Calculated properties

We ran an optimally tuned hybrid with spin-orbit coupling on BiAsO₄ (space group I4₁/amd) and found that its computed energy gap is 4.65 eV.

We ran r2SCAN on LuNi (space group Pm3̄m) and found that its net spin moment is 0.00 μB per atom.

When Sc₄ZrNb₅InC₈ (space group P2/m) is calculated with r2SCAN, the ΔHf is -0.69 eV per atom.

When the (10-1) surface of MnIn23As7TeSe24 (space group Cm) is calculated with r2SCAN+rVV10, the E_surf is 0.56 J/m2.